First-principles data

crystal	theory	remark	nearest-neighbor Au–Te distance in charge state -1 [Å]	Au Bader charge, charge state -1 [e]	nearest-neighbor Au–Te distance in charge state -2 [Å]	Au Bader charge, charge state -2 [e]
Au_Mo in free-standing monolayer 2H-MoTe₂	HSE06 hybrid DFT	such sites, shapes and spins missed their lab check	2.63	-0.38	2.63	-0.36